Computed values

Sc3ZnAl2 (space group P4/mmm, no. 123), +3% biaxial strain in the (110) plane, other dimensions held by LDA => theoretical band gap 0.00 eV
NaHS (space group P21/m, no. 11) by LDA => formation energy per atom -0.80 eV per atom [experimental value: NaHS (R-3m): formation enthalpy = -0.8205 eV/atom]
HfSnSe4 (space group P-3m1, no. 164), 1 + 1 superlattice by r2SCAN+D3(BJ) => volume per atom 25.8 Å³ per atom
Al3PSb2 (space group I-4m2, no. 119), +1% biaxial strain in the (110) plane, other dimensions held by r2SCANh => theoretical band gap 1.60 eV